Calculated properties

When a (100) film of WMoCr (about 9 Å thick (on the ordered crystal's own axes), with Mn for the outermost Cr) is calculated with DFT (PBEsol), the density of electronic states g(E) within roughly 0.2 eV on either side of the Fermi level is 0.907 states/eV per atom, the spin polarisation in the vicinity of the Fermi level is -16.43 % and the maximum spin magnetic moment on a single atom is 2.472 μ_B.
When Mg4Bi2N (I4/mmm) is calculated with MVS, the density of electronic states g(E) within roughly 0.2 eV on either side of the Fermi level is 0.363 states/eV per atom.
We ran DFT-LDA on VGe2(11-20) (P6222) (film thickness 4.0 Å) and found that its density of electronic states g(E) within roughly 0.2 eV on either side of the Fermi level is 0.736 states/eV per atom.
We ran DFT (PBEsol) on BaLaPd2Ga2 (P-3m1) and found that its density of electronic states g(E) within roughly 0.2 eV on either side of the Fermi level is 0.706 states/eV per atom.
We ran optB86b-vdW on CaRuBN(100) (P4/nmm) (film thickness 7.1 Å) and found that its density of electronic states g(E) within roughly 0.2 eV on either side of the Fermi level is 0.641 states/eV per atom.
When SnGe8C (R3m) is calculated with DFT (PBEsol), the density of electronic states g(E) within roughly 0.2 eV on either side of the Fermi level is 0.104 states/eV per atom, the Hill-averaged shear modulus G_H is 39.41 GPa, the Hill-averaged Young's modulus is 99.53 GPa, the elastic stiffness coefficient c11 is 118.3 GPa, the elastic stiffness coefficient c12 is 48.90 GPa and the elastic stiffness coefficient c13 is 35.07 GPa.
When Y2NiZn(110) (Fm-3m) (film thickness 4.8 Å) is calculated with HSE06 hybrid DFT, the density of electronic states g(E) within roughly 0.2 eV on either side of the Fermi level is 0.684 states/eV per atom.
When ScAl2Si2 (P-3m1) is calculated with MS2, the density of electronic states g(E) within roughly 0.2 eV on either side of the Fermi level is 0.349 states/eV per atom.
When the (101) surface of Mg4IrCu (P4/mmm) (9.1 Å film) is calculated with HSE06 hybrid DFT, the density of electronic states g(E) within roughly 0.2 eV on either side of the Fermi level is 0.262 states/eV per atom.
When a slab cut parallel to the (110) plane of RhPdZnGa (t ≈ 8 Å, outermost Ga atoms replaced with Cd) is calculated with DFT-LDA (remark: doubtful), the density of electronic states g(E) within roughly 0.2 eV on either side of the Fermi level is 0.452 states/eV per atom.
We ran DFT-LDA on Cu3Ge (I4/mmm) and found that its density of electronic states g(E) within roughly 0.2 eV on either side of the Fermi level is 0.266 states/eV per atom and its mean Fermi velocity ⟨v_F⟩ is 8.424 10⁵ m/s.
When V4Cr2Mn3(0001) (P-3m1) (film thickness 14.9 Å) is calculated with HSE06 hybrid DFT, the density of electronic states g(E) within roughly 0.2 eV on either side of the Fermi level is 0.469 states/eV per atom.
When the (110) surface of Sc5Au4In (P4/mmm) (9.5 Å film) is calculated with r2SCAN meta-GGA, the density of electronic states g(E) within roughly 0.2 eV on either side of the Fermi level is 0.751 states/eV per atom.
We ran r2SCAN+SOC on Pd8Ga2Ge(001) (Immm) (film thickness 11.4 Å) and found that its density of electronic states g(E) within roughly 0.2 eV on either side of the Fermi level is 0.404 states/eV per atom.
We ran HSE06 hybrid DFT on Co6Ni3Cu(110) (Amm2) (film thickness 7.6 Å) (remark: doubtful: the run may have ended in a false, metastable or unconverged electronic or spin state) and found that its density of electronic states g(E) within roughly 0.2 eV on either side of the Fermi level is 0.138 states/eV per atom, its spin polarisation in the vicinity of the Fermi level is 9.73 % and its maximum spin magnetic moment on a single atom is 2.233 μ_B.
When TaCrB4(11-20) (P6/mmm) (film thickness 9.2 Å) is calculated with r2SCAN meta-GGA, the density of electronic states g(E) within roughly 0.2 eV on either side of the Fermi level is 0.300 states/eV per atom, the spin polarisation in the vicinity of the Fermi level is 56.59 % and the maximum spin magnetic moment on a single atom is 2.174 μ_B.
We ran r2SCAN meta-GGA on FeCo4 (I4/m) and found that its density of electronic states g(E) within roughly 0.2 eV on either side of the Fermi level is 0.739 states/eV per atom, its spin polarisation in the vicinity of the Fermi level is -63.66 % and its maximum spin magnetic moment on a single atom is 3.002 μ_B.
When fcc Au(11-20) (film thickness 10.3 Å) is calculated with DFT (PBEsol), the density of electronic states g(E) within roughly 0.2 eV on either side of the Fermi level is 0.330 states/eV per atom.
When a (110) film of CaYS2 (about 11 Å thick ({100} on the underlying cubic axes), with Sr for the outermost Ca) is calculated with r2SCAN meta-GGA, the density of electronic states g(E) within roughly 0.2 eV on either side of the Fermi level is 0.288 states/eV per atom.
When the (110) surface of FeCoPt2 (Pmmm) (6.5 Å film) is calculated with DFT (PBEsol), the density of electronic states g(E) within roughly 0.2 eV on either side of the Fermi level is 1.020 states/eV per atom, the spin polarisation in the vicinity of the Fermi level is -63.17 % and the maximum spin magnetic moment on a single atom is 3.039 μ_B.
We ran HSEsol on Rh3Cu7(100) (C2/m) (film thickness 12.9 Å) (remark: doubtful) and found that its density of electronic states g(E) within roughly 0.2 eV on either side of the Fermi level is 0.611 states/eV per atom.
When Zr3ZnO(110) (Cmcm) (film thickness 12.9 Å) is calculated with DFT (PBEsol), the density of electronic states g(E) within roughly 0.2 eV on either side of the Fermi level is 0.827 states/eV per atom.
When VRuAg2 (P4/nmm) is calculated with rev-vdW-DF2, the density of electronic states g(E) within roughly 0.2 eV on either side of the Fermi level is 0.510 states/eV per atom.
When TiTa5W6(001) (Immm) (film thickness 20.3 Å) is calculated with vdW-DF2, the density of electronic states g(E) within roughly 0.2 eV on either side of the Fermi level is 0.925 states/eV per atom.